Simulation summary

tetragonal Hf-Zr-Au compound HfZrAu₄ (No. 123); r2SCAN; spectral position of the reflectivity minimum: 700 nm; minimum reflectance of the dip: 44 %
tetragonal Rb₂AsOF₅ (No. 107); r2SCAN; m_h* (ab plane): 4.7 mₑ